Calculated properties

The H–vacancy complex (Hᵢ–Va_{O}) in sinoite (Si₂N₂O) (q = +1, point group Cs) was studied in RPBE at r2SCAN's lattice (remark: the H fills the vacancy), where its mean distance from H to 2 Si neighbours (for the defect's H) equals 1.690 Å.

Within harmonic transition-state theory on RPBE//rev-vdW-DF2, breakdown of AlH(CH₃)Cl already adsorbed on Al/Ni-terminated NiAl(110) into AlHCl* and CH₃* is found to have a log10 of the forward rate constant in s⁻¹ (200 °C) of 3.2, a log10 of the forward rate constant in s⁻¹ (300 °C) of 4.8, a log10 of the forward rate constant in s⁻¹ (400 °C) of 5.8, a log10 of the backward rate constant in s⁻¹ (300 °C, per site at unit coverages) of 11.5 and a log10 of the reaction probability per collision from the gas (300 °C) of -2.6.